Computed values

We ran GGA-PBE on the (101) surface of Ca3Au (space group Pnma) and found that its surface energy is 0.56 J/m².

We ran GGA-PBE on the (211) ThRu surface (space group Pm-3m) and found that its surface energy is 0.91 J/m².

We ran r2SCAN+rVV10 on the (100) CoRhO2(OH)2 surface (space group Cm) (no spin) and found that its surface energy is 0.53 J/m².

We ran r²SCAN on the (210) CsCl-type RuSi surface (space group Pm-3m) and found that its surface energy is 2.00 J/m².

We ran r²SCAN on the (321) Ir3Ge7 surface (space group Im-3m) and found that its surface energy is 1.04 J/m².

We ran vdW-DF-cx on the (20-1) Cs2SnO2 surface (space group P2_1/m) and found that its surface energy is 0.33 J/m².

We ran r2SCAN+rVV10 on the (10-11) Al3BC surface (space group P6_3/mmc) (remark: may be polar) and found that its surface energy is 2.37 J/m².

When the (001) Ba3Ga2Al6 surface (space group I4/mmm) is calculated with GGA-PBE, the surface energy is 0.19 J/m².

When the (001) CaAcSi2 surface (space group Pmmn) is calculated with r²SCAN, the surface energy is 0.59 J/m².

We ran r²SCAN on the (10-14) surface of Cs2Mg2(SO4)3 (space group P63) and found that its surface energy is 0.48 J/m².

We ran r2SCAN+rVV10 on the (100) surface of α-CsPbI3 (space group Pm-3m) (another cut) (remark: perhaps lowered by a distortion) and found that its surface energy is 0.17 J/m².

When the (001) surface of BaLu11Ir12 (space group P4/mmm) is calculated with r²SCAN, the surface energy is 0.42 J/m².

When the (01-1) BaUO4 surface (space group P-1) is calculated with r2SCAN+rVV10, the surface energy is 0.33 J/m².

When the (0001) surface of Ba3Al2Si2H2 (space group R-3m) is calculated with r2SCAN+rVV10, the surface energy is 0.44 J/m².

We ran r²SCAN on the (101) surface of WBe12 (space group I4/mmm) and found that its surface energy is 2.36 J/m².

We ran r2SCAN+rVV10 on the (100) La4Pb surface (space group I4/m) and found that its surface energy is 0.91 J/m².

When the (0001) CaZnSi surface (space group P6_3/mmc) (another cut) is calculated with r²SCAN, the surface energy is 1.34 J/m².

We ran GGA-PBE on the (110) Ac3Sn surface (space group Pm-3m) and found that its surface energy is 0.68 J/m².

When the (0001) surface of 1T-VS2 (space group P-3m1) is calculated with GGA-PBE, the surface energy is 0.01 J/m².

When the (100) Pt2CuZn surface (space group P4/mmm) is calculated with r²SCAN, the surface energy is 1.87 J/m².

We ran r²SCAN on the (111) Pt5SnP surface (space group P4/mmm) (remark: perhaps lowered by a distortion) and found that its surface energy is 1.19 J/m².

We ran r2SCAN+rVV10 on the (111) surface of KH4F5 (space group P4/nbm) and found that its surface energy is 0.19 J/m².

We ran r²SCAN on the (100) Ti5AlSb2 surface (space group I4/mcm) and found that its surface energy is 1.58 J/m².

We ran r²SCAN on the (0001) ScZr2W6 surface (space group P-3m1) (another cut) and found that its surface energy is 2.67 J/m².